Simulation summary

LDA against the same mixture relaxed again run on AgNOF4 (space group P21/c), compare: mixture finished: energy above the competing phase assemblage in the local-density approximation = -44 meV atom⁻¹
LDA against the same mixture relaxed again run on Al6CuOs3 (space group P4/mmm), compare: mixture finished: energy above the competing phase assemblage in the local-density approximation = 22 meV atom⁻¹
LDA against the same mixture relaxed again run on In3Ir12HfB2 (space group P-4m2), compare: mixture finished: energy above the competing phase assemblage in the local-density approximation = 25 meV atom⁻¹
LDA against the same mixture relaxed again run on FeS2C2N2 (space group C2/m), compare: mixture finished: energy above the competing phase assemblage in the local-density approximation = 413 meV atom⁻¹
LDA against the same mixture relaxed again run on AlSi4C4N (space group P3m1), compare: mixture finished: energy above the competing phase assemblage in the local-density approximation = 24 meV atom⁻¹
LDA against the same mixture relaxed again run on ThNi2Ir3 (space group P6/mmm), compare: mixture finished: energy above the competing phase assemblage in the local-density approximation = -25 meV atom⁻¹
LDA against the same mixture relaxed again run on GeBO2 (space group C2), compare: mixture finished: energy above the competing phase assemblage in the local-density approximation = 140 meV atom⁻¹
LDA against the same mixture relaxed again run on Ru3TiO6 (space group R3), compare: mixture finished: energy above the competing phase assemblage in the local-density approximation = 189 meV atom⁻¹